N on O's site in amorphous In-Ga oxide (In:Ga = 2:1), at an O site originally bonded to Ga at 1.87 Å, Ga at 1.92 Å, In at 2.24 Å, Fermi level at the conduction band minimum, against ½N2 and ½O2; HISS (remark: a learned potential made the glass; not checked against measurements, and a related check on crystals missed; one site in one model; may include the glass's own relaxation); ΔEf (charge +1): 5.15 eV; ΔEf (charge -1): 3.72 eV
adsorbed SiClF3 on Si-terminated tetragonal WSi2(112); rev-vdW-DF2; adsorbate F–Si bond length: 1.58 Å; adsorbate Si–Cl bond length: 2.02 Å
pristine W(110), reaction C6H13S* → C6H12 + SH* at a full inhibitor layer of hexanethiol (bound by HexSH → C6H13S* + ½ H2; 6.1 per nm²), in-plane cell area 1.48 nm²; r2SCAN+rVV10 (remark: the product isn't quite the equation's; the reference surface relaxed to a lower form); d_H-S (new bond, product state): 1.38 Å
gaseous NbH2⁻, quintet, anion of: niobium dihydride; ωB97X-D3(BJ); centre-to-ligand Nb–H distance: 1.886 Å; H-Nb-H bond angle: 121 degrees
fluorinated bixbyite In2O3(111) with 3.4 F/nm², reaction In* + 3 F* + HI(g) → In vacancy + InF2I(g) + HF(g) at a top In atom (originally bonded to 3 O and 3 F), 1.78 nm² slab cell; r2SCAN+rVV10 (remark: this method missed its lab check on which materials etch); net reaction energy per atom removed: 5.59 eV
elementary step *CH3CH2CH3 → *CH3CH2CH2 + *H on the Si/Ti-terminated (131) facet of TiSi2 (C54 structure, a < b < c); harmonic transition-state theory on r2SCAN+rVV10//rev-vdW-DF2 (remark: the same calculation in rev-vdW-DF2 missed its lab check on barriers; the barrier may be too low, as DFT didn't follow the whole path); log₁₀ of the forward rate constant kf (s⁻¹) at 200 °C: 3.7; log₁₀ of the forward rate constant kf (s⁻¹) at 300 °C: 5.1; log₁₀ of the forward rate constant kf (s⁻¹) at 400 °C: 6.1; lg(k_rev/s⁻¹) at 300 °C, site-normalised, unit coverages: 7.5; log10 of the reactive sticking probability at 300 °C: -4.5
a free-standing (-101) film of 8 cation layers cut from monoclinic (P21/c) Hf0.5Zr0.5O2, Hf and Zr in alternate planes, with 1 × (O replaced by 2 Cl) on each face per 35 Å² cell; one-shot HSE06 on r2SCAN+rVV10 orbitals and geometries (remark: not checked against measurements; the k-mesh can miss a band edge); ionisation energy I (mean of top and bottom faces): 9.06 eV; electron affinity E_vac − EC (avg. of both sides): 4.14 eV; theoretical energy gap (counting any surface states): 4.92 eV
non-crystalline SiO2 with 4.1 surface OH groups per square nanometer, bis(ethylcyclopentadienyl)ruthenium adsorbed on a full inhibitor layer of butylphosphonic acid (bound by BuPO3H2 + OH* → PC4H10O3* + H2O; 3.4 per nm²), in-plane cell area 1.45 nm²; ωB97M-V//r2SCAN+rVV10 (remark: not checked against measurements; one patch of a glass that a learned potential made; the slab has a lower form); ΔE_ads for the molecularly adsorbed state (negative = stable): -0.98 eV
gaseous MoCl3(OtBu), name: (tert-butoxo)trichloromolybdenum; ωB97X-D3(BJ); ZPVE: 3.550 eV
N on O's site in amorphous InGaZnO4 of low density (5.24 g/cm³), charge -1, as a nitride ion, with N bonded to Ga at 1.79 Å, Ga at 1.84 Å, Zn at 1.90 Å; r²SCAN (remark: a learned potential made the glass; in a larger cell the conduction band may take its electrons); highest harmonic vibrational frequency of the defect atoms (host fixed): 898 cm⁻¹; net atomic charge of that N from Bader analysis: -1.61 e
amorphous indium gallium oxide with an atomic In:Ga ratio of 3:1, O atom (bonded to 3 In and 1 Ga at 1.89 to 2.27 Å), quenched structure 1, no defects; r2SCAN with semicore states (remark: such values missed their lab check; a learned potential made the glass); oxygen-17 quadrupolar coupling C_Q: 2.91 MHz
MnP-type NiSi, Cu incorporated on the Ni sublattice (CuNi); GGA-PBEsol (remark: not checked against measurements); defect relaxation volume: 2.1 Å^3; dE_f/dε for biaxial strain in the (001) plane, tension positive: -48 meV/%; formation energy change per unit tensile strain under [100] uniaxial stress: -3 meV/%